DFT results

Q: What does DFT (r2SCAN) give for ZrTiO4 (P2/c)?
A: The atomic volume is 11 Å³/atom.

Q: What does DFT (r2SCAN) give for LiAgFeF6 (C2/c)?
A: The formation energy from the elements is -2.3 eV atom⁻¹.